1. irarsite (IrAsS) in P2_13: vdW-DF3-opt2 cell volume per atom 16.4 Å³/atom
2. sodium beryllium phosphide NaBeP in Pnma: r2SCAN+rVV10 density ρ 2.39 g/cm³, energy above the convex hull of competing phases 122 meV/atom, atomization energy per atom 3.32 eV atom⁻¹
3. Br2 Na4 O1 in I4/mmm: DFT-PBE formation energy -1.44 eV atom⁻¹
4. magnesium zirconium selenide MgZrSe2 in P6_3/mmc: DFT-r2SCAN computed min. direct gap 1.06 eV
5. lithium niobium nitride LiNbN2 in Fdd2: r2SCAN+rVV10 cell volume per atom 10.1 Å³/atom
6. B1 Hf1 Lu1 O5 in C2/c: DFT-r2SCAN formation energy -3.33 eV atom⁻¹
7. LaPtSb in P63mc, compare: elements: RPBE V0 (RPBE) 26.27 Å³/atom, RPBE formation energy -1.177 eV atom⁻¹
8. Y2Co2Br in P63/mmc: DFT-r2SCAN computed bandgap 0.00 eV